Calculated properties

PET-OMAD-S (machine-learned potential) run on rhombohedral In₄B₃As₇ (R3m, rhombohedral) finished: K_0 = 67 GPa
DFT (LDA) run on monoclinic CoFeC (P2/m, monoclinic), spins parallel finished: net magnetic moment μ = 0.38 μB per atom
DFT-r2SCAN run on rhombohedral Cu₅Ni₂ (R-3m, rhombohedral) finished: atomic volume = 11.2 Å3/atom
SG4 run on tetragonal Ba₂TeSe₂ (I4/mmm, tetragonal) finished: enthalpy of formation = -1.59 eV atom⁻¹
DFT-PBEsol run on rhombohedral CoV₃Hf₂ (R-3m, rhombohedral) finished: atomic volume = 15.0 Å3/atom
DFT-r2SCAN run on tetragonal Ni₂FeTi (I4/mmm, tetragonal), on the lattice of TiFePt2 (remark: doubtful) finished: average DOS within approximately ±0.2 eV of the Fermi level = 0.721 states/eV per atom, mean Fermi speed = 3.243 10⁵ m/s, spin polarization P close to the Fermi level = -29.55 %, polycrystalline shear modulus in the Voigt-Reuss-Hill approximation = 45.03 GPa, Young's modulus (Voigt–Reuss–Hill average) = 109.3 GPa, elastic constant C11 = 94.69 GPa
DFT-HSE06 run on tetragonal CdSrRb₂As₂ (P-4m2, tetragonal) finished: atomic volume = 33.9 Å3/atom
rev-vdW-DF2 run on monoclinic SnSeTe (P2₁/m, monoclinic) finished: average DOS within approximately ±0.2 eV of the Fermi level = 0.150 states/eV per atom
DFT-HSE06 run on monoclinic Zn₂AgCu₃Si₂Te₈ (C2, monoclinic) finished: atomic volume = 27.6 Å3/atom
DFT (LDA) run on hexagonal AlPtTi (P6₃/mmc, hexagonal) finished: atomic volume = 14.7 Å3/atom
MACE-MPA-0 (machine-learned potential) run on trigonal GaCrF₆ (P-3, trigonal) finished: v_t (polycrystal) = 3.503 km s⁻¹, θ_D from elastic constants = 485.3 K
DFT-PBEsol run on orthorhombic HgSrF₄ (Cmcm, orthorhombic) finished: enthalpy of formation = -2.55 eV atom⁻¹
DFT-r2SCAN run on monoclinic Sn₇Si₅ (Pm, monoclinic) finished: enthalpy of formation = 0.15 eV atom⁻¹
DFT-r2SCAN run on Y4PdAu2Zn (R-3m), -1% uniaxial strain along [11-20] finished: atomic volume = 22.5 Å3/atom
r2SCANh run on C10H12N2O8S2 (P-1), +1% biaxial strain in the (001) plane finished: calculated E_g^dir = 4.775 eV
PET-OMat-S (machine-learned potential) run on tetragonal YGe₂ (I4₁/amd, tetragonal), +2% biaxial strain in the (001) plane finished: strain-induced change in total energy = 6.820 meV atom⁻¹, half-trace of the in-plane stress tensor (compression negative) = 2.335 GPa